formula; space group; system; theory; remark; result
zinc blende GaN with Li on 4.17% of the cation sites and Nb on 4.17% of the cation sites; -; stress-free, one quasi-random Ga44Li2Nb2N48 cell; DFT (LDA); not checked against measurements; relative energy (wurtzite phase = 0) 41.9 meV per formula unit
clean a-Al2O3; -; reaction AlCl3(py)* + 3 H* (on O) → Al vacancy holding 3 H + AlCl3(py)(g) (py = pyridine) at a top Al atom (originally bonded to 3 O), A = 1.11 nm² per surface cell; RPBE//r²SCAN+rVV10; "not checked against measurements; a state may be metastable; one patch of a glass that a learned potential made"; ΔE_des of the etch product 1.01 eV
gaseous Mo(CO)(PMe3); -; name: carbonyl(trimethylphosphine)molybdenum; binary-encounter-Bethe (BEB) theory on G0W0 levels//ωB97X-D3(BJ); not checked against measurements; "maximum total electron-impact ionization cross section 26.5 Å²; energy of the electron-impact ionisation cross-section maximum 66 eV"
a-In-Zn-O (cation ratio In:Zn = 2:1); -; "O atom (neighbours In at 2.10 Å (which has 5 O), In at 2.12 Å (4 O), Zn at 2.18 Å (4 O), In at 2.27 Å (5 O); 2.89 Å from the defect) at an O vacancy (charge 0; the missing O was bonded to 3 In and 1 Zn; nearest metals In at 1.2 Å, In at 2.2 Å, In at 2.4 Å, Zn at 2.6 Å and In at 3.6 Å), broadening = 1 eV, energy calibrated to expt. ZnO peak"; r²SCAN with half a core hole; "not checked against measurements; a learned potential made the glass; it may ionize in a larger cell"; "O K-edge XAS peak cross-section (1st of 4 peaks) 1.14 Mb; σ_abs at O K-edge peak 2 of 4 1.01 Mb; O K-edge absorption cross section at the 3rd of 4 peaks 0.84 Mb; σ_abs at the 4th of 4 O K-edge maxima 0.39 Mb"
HfSiO4 (hafnium(IV) silicate); I41/amd; phosphorus–silicon defect pair (P_Si–Si_Hf), charge +1, Cs symmetry, local vibrational mode: the 2nd highest of 2; DFT-r2SCAN; "the structure may be metastable in r2SCAN; may lie within the host's longitudinal optical band"; "KE(O)/KE(mode) for O at 1.51 Å from defect P (higher ratio of 2 such atoms) 0.26; mode kinetic energy fraction on O at 1.51 Å from the defect P atom (lower value of 2 such neighbors) 0.26; mode kinetic energy fraction on the defect P 0.23; tilt of the defect P atom's oscillation direction away from the c-axis 2 °"
elementary step CO2* → CO* + O* on O-covered Ir(211) with 9.1 preadsorbed O atoms per nm²; -; lateral cell area: 1.09 nm²; harmonic transition-state theory on RPBE//rev-vdW-DF2; "the layer has a lower arrangement that the search missed; the layer rearranges into a higher form than its reference, and a lower one may exist; the search may have missed a lower arrangement of the layer; the reactant is unbound in this method, so this means little"; "log₁₀ of the forward rate constant kf (s⁻¹) at 200 °C -12.0; log₁₀ of the forward rate constant kf (s⁻¹) at 300 °C -8.2; log₁₀ of the forward rate constant kf (s⁻¹) at 400 °C -5.5"
bare h-La2O3(0001); -; "surface O atom (bonded to 3 La, and to Ru of the adsorbate; 0.1 Å above the adsorbate-free surface's top heavy atom) beside intact adsorbed RuO4, coverage 0.83 × 10¹⁴ cm⁻²"; HSE06 ΔSCF on r²SCAN+rVV10 geometries; "its lab check passed, but had no case like this; a little less sure, as it converged slowly"; O 1s BE (vs. E_vac of the adsorbate-free surface, one-point calibration to experiment) 533.57 eV
gaseous Hf(NMe2)3(OAc); -; name: (acetato)tris(dimethylamido)hafnium; ωB97X-D3(BJ); -; "center-to-ligand d_min(Hf–N) 2.032 Å; longest Hf(center)–N(ligand) distance 2.047 Å; center-to-ligand d_min(Hf–O) 2.246 Å; longest Hf(center)–O(ligand) distance 2.252 Å; smallest angle subtended at hafnium by two bonded nitrogen atoms 104 °; largest nitrogen–hafnium–nitrogen bond angle 113 °"
amorphous InGaZnO4 generated with a cooling rate of 3 K/ps; -; "Zn atom (bonded to 4 O; 3.73 Å from the defect) at an O vacancy with one H 3.7 Å away (charge -1; as H on metal; the missing O was bonded to 1 In, 1 Ga and 2 Zn; the metals nearest to the vacant site are Ga at 1.2 Å, Ga at 1.7 Å, Ga at 2.8 Å, Zn at 3.0 Å and In at 3.3 Å)"; HSE06 on r²SCAN geometries; "such values missed their lab check; a learned potential made the glass; it may ionize in a larger cell; metals trap two of the electrons, and in HSE06 such forms are almost never as stable as charge +1"; ⁶⁷Zn quadrupole coupling C_Q (eQV_zz/h) -22.7 MHz
zinc blende gallium monoarsenide; F-43m; vacancy-mediated scandium diffusion on the gallium sublattice, path: the lowest for long-range travel, charge -3; DFT-HSE06; "a rival form or path lies close; the same calculation in r2SCAN missed its lab check"; "minimum eigenvalue of ΔPij = Pij(saddle) − ⟨Pij(ground state)⟩, averaged over orientations, P being the elastic dipole tensor (positive for expansion) -5.4 eV; middle principal value of the elastic dipole difference between the transition state and the orientational average of the ground state, positive for expansion 0.7 eV; maximum eigenvalue of the elastic dipole difference P_saddle − ⟨Pgs⟩, with ⟨ ⟩ the average over orientations (positive = expansive) 3.7 eV"
gas-phase dissociation SbCl3(NMe3)⁺ (in loosely held pieces) → SbCl2(NMe3) + Cl⁺; -; -; ωB97M-V//ωB97X-D3(BJ); not checked against measurements; ΔE_diss(0 K) 8.68 eV
clean (110) facet of NiAl; -; ordered monolayer of the amine C4H11N (R-NH2 → RNH2*, R = butyl), 3.46 molecules per square nanometre, with 2 in the computational cell; r²SCAN+rVV10 on rev-vdW-DF2 geometries; not checked against measurements; "SAM formation energy per molecule vs the unfunctionalized surface and gas-phase precursor (negative if exothermic) -1.19 eV; work function of the surface without the monolayer 4.88 eV"
regular Ge-Ge bond with an added H atom near the nitrided GeO2/Ge(001) interface; -; 1.1 Å on the germanium side of interface no. 2; DFT-HSE06; "one site in one model; the passivant doesn't stay bonded at the defect; not checked against measurements"; "E_bind (isolated H atom reference, EF = E_VBM(Ge), > 0 if bound) 2.50 eV; binding energy referenced to a single H atom in vacuum (Fermi level midway between the Ge VBM and CBM, positive for exothermic binding) 2.17 eV"
Si0.5Ge0.5(100)-(2×1), with one F on each dimer atom; -; etch step F2(g) → F (on a further Ge and a further Si) + F (on the site's neighbour Si), with the surface's Ge-Si parted (the first reaction of F2 near the Ge-Si dimer bond of (*Ge)(*Si)(*SiF)GeF), at a site with one Ge that starts bonded to F at 1.75, Si at 2.40, Si at 2.47 and Ge at 2.44 Å, 1.22 nm² cell; r²SCAN+rVV10; one random arrangement of the alloy; "ΔZPE_ads (before reaction) 0.03 eV; ΔZPE_rxn (separated reactants → product) 0.05 eV"
monoclinic ZrO2; P21/c; N on O's site next to interstitial F, charge -1, spin 1/2, on the O site with 3 Zr at a mean 2.09 Å, about C1 symmetry, nucleus: Zr with 7 O at 2.05 to 2.29 Å, 4.4 Å from the atom with the most spin; PBEsol on HSE06 geometries; "this charge is never the stable one; the isotropic part is numerically unsure by about 3 MHz; the isotropic part lacks core polarization"; ⁹¹Zr isotropic hyperfine coupling constant -6.26 MHz
AlAs; F-43m; recoiling As atom, bonded to 4 Al, 144-atom cell at 0 K, kicked about 3° off [111], 68° from pointing at a bonded neighbour, on a line that passes 2.1 Å from the Al atom 4.2 Å ahead, one trajectory after a recoil of 17.2 eV; r²SCAN molecular dynamics; -; "residual Al vacancy count 0.00; residual As vacancy count 1; final count of defect atoms (interstitials + shifted atoms + antisites) 2; N_repl (same-species replacements) 0.00; final PKA displacement 6.5 Å"
aqueous [Ag(C2H8N2)(OH)]; -; "distorted T-shaped, singlet, ligand bound by 2 amine N; ligand, in any protonation state: ethylenediamine"; ωB97M-V/SMD//B3LYP-D4 with no outer waters; -; "E_HOMO -8.503 eV; orbital energy of the possibly diffuse LUMO 0.853 eV; ΔE_solv (continuum model) -116.0 kJ/mol; dipole moment μ 12.48 D"
3C-SiC:Cd (F-43m, [Cd] = 3.0×10²¹ cm⁻³, 6.25% of Si sites); -; periodic neutral impurities, r2SCAN lattice of the undoped host, spin-orbit coupling neglected; HSE06 on r²SCAN geometries; "not checked against measurements; its carriers are neither clearly free nor bound; the valence band edge is ill-defined"; "calculated mean position of the lowest impurity band in the minority spin channel within the gap above E_VBM 0.64 eV; calculated bottom of the lowest-lying minority-spin impurity band within the bandgap, relative to the VBM 0.45 eV; calculated maximum energy of the lowest minority-spin defect band in the gap above the valence band edge 1.24 eV; filling fraction of the lowest-lying minority-spin impurity band within the gap 94 %; Cd weight of the lowest minority-spin impurity band in the band gap 21 %; weight of the lowest minority-spin in-gap impurity band on the atoms neighboring Cd 44 %"
4H-carborundum; -; silicon on the carbon site neighboring vanadium incorporated on the silicon sublattice, 4H polytype, charge -1, spin 1, on the quasi-cubic site of C and the quasi-cubic site of Si, about C3v symmetry, nucleus: C with 3 Si at 1.83 to 1.84 Å and 1 V at 2.00 Å, 2.0 Å from the atom with the most spin, mean of 3 alike; PBEsol on HSE06 geometries; -; "isotropic ¹³C hyperfine coupling constant -7.40 MHz; dipolar part of the ¹³C hyperfine interaction, (A∥ − A_iso)/2 1.70 MHz; net spin within the atom's Voronoi cell 0.026 electrons"
the gas-phase dissociative ionization e⁻ + LaCl2(NEt2) → LaCl(NEt2) + Cl⁺ + 2 e⁻; -; -; r²SCAN-D4//ωB97X-D3(BJ); not checked against measurements; thermodynamic threshold energy at 0 K 18.31 eV
bixbyite diindium trioxide; -; tellurium incorporated on the oxygen sublattice, net magnetization 1 μB (q = +5), 0 μB (q = +4); HISS + one-dimensional multiphonon theory with HSE06 coupling; "one charge is never the lowest (negative U); it has rearranged away from the named sites; an unsure charge correction; from an extrapolated curve; other routes probably dominate; depends on where the coupling is taken; such values missed their lab check badly, and real capture can be far faster"; electron trapping cross-section at 300 K, direct multiphonon mechanism, trap charge +5 before capture 7.3e-20 cm²
ordered Hf0.5Zr0.5O2; Pc; titanium–hydrogen defect pair (Ti_Hf–H_i), polar orthorhombic phase, Hf and Zr in alternate (001) planes, charge -3, spin 1, about C1 symmetry, nucleus: Hf with 7 O at 2.04 to 2.28 Å, 3.53 Å from the atom with the most spin; DD-PBE0 on HSE06 geometries; -; net spin within the atom's Voronoi cell 0.002 electrons
HfN; Fm-3m; Pd migration by the vacancy mechanism, on N's site, paired with a vacancy of N, rich limits set by the pure elements or spontaneous vacancies, ignoring other compounds; PBEsol on r²SCAN geometries; "the same calculation in r2SCAN missed its lab check; diffusion in real samples may be far faster"; "Ea for diffusion, equilibrium cv, Hf-rich 3.35 eV; Ea for diffusion, equilibrium cv, N-rich 5.24 eV"
GaN capped with SiO2 on its polar surfaces; -; "O atom (bonded to 1 Si at 1.61 Å and 1 Ga at 1.83 Å with an angle of 155°; 3.0 Å from the defect's centre; 1.0 Å into the amorphous SiO2 from the interface at the Ga face (0001) of GaN) at a Ga dangling bond (backed by three N) with added Cl (charge 0; 0.1 Å into the amorphous SiO2 from the interface at the Ga face (0001) of GaN) in a stack"; PBEsol ΔSCF on HSE06 geometries; "atoms' shifts narrowly missed their lab check; one small model of the interface"; "O 1s XPS peak shift toward higher binding energy from the average position inside the amorphous SiO2 before the defect is introduced -1.33 eV; O 1s binding energy shift due to initial-state effects, relative to the line averaged over the interior of the amorphous SiO2 before the defect is introduced -0.19 eV; final-state term in ΔEB(O 1s), taking the interior mean of the defect-free amorphous SiO2 as zero -1.14 eV"
diffusive transport of bismuth in the bulk of rhodium; -; -; DFT-r2SCAN; this method missed its lab check; Bi–V pair migration energy (Rh sites) 1.98 eV
nitrided SiO2 film on the polar 4H-SiC surfaces; -; "O atom (bonded to 2 Si at 1.59 to 1.70 Å with an angle of 134°; 1.8 Å from the defect's centre; 2.1 Å into the amorphous SiO2 from the interface at the C face (000-1) of 4H-SiC) at an O vacancy (charge +2; 1.5 Å into the amorphous SiO2 from the interface at the C face (000-1) of 4H-SiC) in a stack"; HSE06 ΔSCF; "atoms' shifts narrowly missed their lab check; one small model of the interface"; O 1s XPS peak shift toward higher binding energy from the average position inside the amorphous SiO2 before the defect is introduced 1.97 eV
wurtzite gallium mononitride; P63mc; interstitial beryllium, charge +2, C3v symmetry, local vibrational mode: the 3rd highest of 3, 2-fold degenerate, in a phonon gap; PBEsol at r²SCAN's lattice; its lab check passed, but had no case like this; harmonic vibrational frequency 434 cm⁻¹
aqueous cleavage of the Zn-O bond of Zn(OH)(H2O)2-OZn(OH)(H2O)2 (a cluster model of an oxide of In, Ga, Zn or Sn, such as IGZO or ITO) by HF with H3O⁺; -; microsolvated by 3 additional H2O, c(preassociated etchant) = 1 mol/L, entering ligand first adds to the metal center; ωB97M-V/SMD//B3LYP-D4; "this method missed its lab check; the metal has fewer neighbors than in many solids, so may react far more easily than its film; the metal may hold too few waters; ωB97M-V's barriers on metals are below measured ones; forms with a further bridge, which can be much lower, were left out"; "gas-phase electronic energy term in the Gibbs free energy barrier ΔG‡ at 25 °C 27.5 kJ/mol; continuum solvation contribution to ΔG‡ at 25 °C 10.0 kJ/mol; contribution of the zero-point energy change to the free energy of activation at 25 °C -3.1 kJ/mol; thermal enthalpy contribution to ΔG‡ at 25 °C -0.3 kJ/mol; −TΔS contribution to ΔG‡ at 25 °C -0.3 kJ/mol"
2×1 dimer-reconstructed diamond(100) surface, one F per dimer atom; -; etch step F(g) → F (on the site's own C), with the surface's C-C parted (the first reaction of F• near the C-C back bond of (*C)2(*CF)CF), A = 1.01 nm² per surface cell; transition-state theory on rev-vdW-DF2//r²SCAN+rVV10; "r2SCAN+rVV10 missed its lab check on barriers; another bond may react more easily; semilocal DFT tends to lower or remove radicals' barriers"; "log10 of the pseudo-first-order rate constant in s⁻¹ per free site, from the gas at 1 Torr and 25 °C -30.3; log10 of the pseudo-first-order rate constant in s⁻¹ per free site, from the gas at 1 Torr and 250 °C -15.7; log10 of the pseudo-first-order rate constant in s⁻¹ per free site, from the gas at 1 Torr and 600 °C -7.9; log10 of the surface reaction rate constant in s⁻¹ at 25 °C, from the adsorbed state -25.2; log10 of the surface reaction rate constant in s⁻¹ at 250 °C, from the adsorbed state -9.6"
α-quartz germanium(IV) oxide; P3121; gadolinium incorporated on the germanium sublattice; DFT-HSE06; -; "closest gadolinium–oxygen distance, charge state +3 2.00 Å; gadolinium displacement from the lattice site in the +3 charge state 2.11 Å; closest gadolinium–oxygen distance, charge state +2 2.07 Å; gadolinium displacement from the lattice site in the +2 charge state 1.27 Å; closest gadolinium–oxygen distance, charge state +1 2.08 Å; gadolinium displacement from the lattice site in the +1 charge state 1.48 Å"
substitutional W_Si near the interface of SiO2 on a Si3N4 substrate; -; layer: amorphous SiO2, distance from interface 2: 1.2 Å, bonded atoms: 1 N + 3 O; DFT-r2SCAN; "one site in one model; the same calculation in HSE06 missed its lab check"; effective correlation energy U_eff at charge state +1 2.30 eV
an O vacancy near the interface of amorphous Al2O3 on monolayer MoS2; -; 6.2 Å into the amorphous Al2O3 from interface 1, total charge +1, reaction: H in the O vacancy → the vacancy + H on a nearby anion; r²SCAN+rVV10 + harmonic transition-state theory; "one path at one site in one model; only H's modes are counted; no tunnelling; not checked against measurements"; "factor by which the forward reaction is faster with hydrogen than with deuterium at 125 °C 1.6; factor by which the forward reaction is faster with hydrogen than with deuterium at 400 °C 1.5; KIE (kH/kD) of the reverse reaction at 125 °C 4.4; KIE (kH/kD) of the reverse reaction at 400 °C 2.5"